Simulation summary

With PBEsol, we obtain for BiSi2NbO8 (I-4m2, No. 119) a V/N of 11.8 Å³/atom.
With PBEsol, we obtain for magnetite (Fe3O4) a N(E) within ~0.4 eV of EF of 0.497 states/eV per atom, a spin polarization around the Fermi energy of -65.25 % and a largest on-site spin moment of 3.480 μB. As measured, it has an ordered moment of 3.82 μB (for Fe, A site, polarized neutron diffraction).
Calculations on a sheet of MoTe2 (+1.2% biaxial strain in its plane) with PBEsol yield a CBM depth below vacuum of 3.88 eV.
Calculations on Cd2BiBr (P-6m2, No. 187) with LDA yield a V/N of 27.0 Å³/atom.
Calculations on Mg2SnO4 (Pbam, No. 55) with PBEsol yield a length of lattice vector a of 5.168 Å, a cell parameter along the b axis of 9.826 Å, a cell length c of 3.076 Å, a calculated density of 4.919 g/cm3 and a mean nearest-neighbor separation of 2.035 Å. In the lab, Mg2SnO4 (Fd-3m) shows a density of 4.74 g/cm³.
Calculations on GaBN2 (R3m, No. 160) (under 20 GPa pressure) with r²SCAN yield a volume change of -6.826 %.
With rigid-ion Morse (force field), we obtain for Cu2ScAlO4 (P-3m1, No. 164) a V/N of 11.3 Å³/atom.
Calculations on Hf3Ni2Si3 (Cmcm) with r²SCAN yield a N(E) within ~0.4 eV of EF of 0.450 states/eV per atom.
Calculations on TaVWN3 (Amm2, No. 38) (uniaxial [001] strain of +2.4%) with PET-OMat-S (machine-learned potential) yield a strain energy per atom of 9.460 meV per atom and a σ (uniaxial, tension positive) of 12.29 GPa.
With PET-MAD-S 1.6 (machine-learned potential), we obtain for CdAg (Pm-3m) (remark: without LO-TO splitting) a highest optical phonon frequency at Γ of 128 cm-1.
Calculations on BaSrZr2O6 (Cmcm) (+0.8% biaxial strain in the (001) plane) with r²SCAN yield a strain energy per atom of 1.655 meV per atom and an average in-plane stress (σxx + σyy)/2 (tensile > 0) of 2.563 GPa.
Calculations on Ga4Se3S (P3m1, No. 156) (-3.6% (0001) biaxial strain) with PBE+D3(BJ) yield a computed lowest direct band-gap energy E_dir of 1.776 eV.
Calculations on Cu5Sn3 (P-6m2, No. 187) with SevenNet-l3i5 (machine-learned potential) yield a softest optical mode frequency at q = 0 (negative if unstable) of -31.76 cm-1.
With GFN1-xTB (tight binding), we obtain for InGa2SbN4 (P-42m, No. 111) a c11 of 123.1 GPa, a c12 of 83.74 GPa, a c13 of 87.56 GPa, a c33 of 146.7 GPa and a c44 of -119.3 GPa.
With PBE+D3(BJ), we obtain for AlCl3 (C2/m, No. 12) (-0.75% (001) biaxial strain) (remark: without LO-TO splitting) a highest optical phonon frequency at Γ of 446 cm-1.
With r²SCAN, we obtain for PbHgS2 (P3m1, No. 156) (same cell size and shape as PbCdS2) a hole eff. mass (directional harmonic avg.) of 0.693 m_0.